{"compound": "(100) MgAlB4 surface", "space_group": "Immm, No. 71", "system": "9.1 Å slab", "method": "DFT-LDA", "remark": "doubtful: it includes the strain energy of another functional's geometry", "E_surf [J/m²]": 2.9}
{"compound": "(10-10) Pb2CdS2Se surface", "space_group": "P-3m1, No. 164", "system": "14.2 Å slab", "method": "DFT-LDA", "remark": "doubtful: it includes the strain energy of another functional's geometry", "E_surf [J/m²]": 0.6}
{"compound": "(001) rock-salt InTe surface", "system": "12.6 Å slab", "method": "DFT (PBE)", "E_surf [J/m²]": 0.2}
{"compound": "(11-20) SiC surface", "space_group": "R-3m, No. 166", "system": "13.9 Å slab", "measured": "SiC (phase not stated): mean surface energy = 2.8 J/m² (ceramic)", "method": "r2SCAN meta-GGA", "E_surf [J/m²]": 2.7}
{"compound": "CuAl3", "space_group": "P-3m1", "system": "(10-10) surface, 9.7 Å film", "method": "rSCAN", "remark": "doubtful: it includes the strain energy of another functional's geometry", "E_surf [J/m²]": 0.6}
{"compound": "(100) NaZnAs surface", "space_group": "P4/nmm, No. 129", "system": "4.1 Å slab", "method": "DFT (PBEsol)", "E_surf [J/m²]": 0.5}
{"compound": "(110) ordered Mg0.8Cd0.2Ag surface", "space_group": "P4/mmm, No. 123", "system": "7.1 Å slab", "method": "DFT (PBE)", "E_surf [J/m²]": 0.8}
{"compound": "In5GaN6", "space_group": "P31m", "system": "(10-10) surface, 10.4 Å film", "method": "optB88-vdW", "remark": "doubtful: it includes the strain energy of another functional's geometry", "E_surf [J/m²]": 1.6}
{"compound": "(010) TiO2-II surface", "space_group": "Pbcn, No. 60", "system": "8.4 Å slab", "measured": "TiO2 (rutile, P42/mnm): mean surface energy = 2.2 J/m² (calorimetry)", "method": "r2SCAN meta-GGA", "E_surf [J/m²]": 1.1}
{"compound": "(11-20) BaZrPI surface", "space_group": "R3m, No. 160", "system": "6.1 Å slab", "method": "PET-OMat-S (machine-learned potential)", "E_surf [J/m²]": 0.4}
{"compound": "(100) CaMnBi2 surface", "space_group": "P4/nmm, No. 129", "system": "9.0 Å slab", "method": "DFT (PBEsol)", "remark": "not the ground state", "E_surf [J/m²]": 0.6}
{"compound": "(100) FeCoNi surface", "space_group": "I4mm, No. 107", "system": "6.1 Å slab", "method": "DFT (PBEsol)", "E_surf [J/m²]": 2.7}
{"compound": "(11-20) 1H-CaAlSi surface", "space_group": "P-6m2, No. 187", "system": "10.5 Å slab", "method": "DFT (PBE)", "E_surf [J/m²]": 1.0}
{"compound": "(100) ordered TiSi0.5Sn0.5 surface", "space_group": "Pmn21, No. 31", "system": "3.8 Å slab", "method": "PET-MAD-S 1.6 (machine-learned potential)", "E_surf [J/m²]": 1.3}
{"compound": "(11-20) PbCdSSe surface", "space_group": "R3m, No. 160", "system": "8.1 Å slab", "method": "DFT (PBEsol)", "E_surf [J/m²]": 0.4}
{"compound": "(0001) α-Ga2O3 surface", "system": "9.0 Å slab", "method": "WC", "remark": "doubtful: it includes the strain energy of another functional's geometry", "E_surf [J/m²]": 1.1}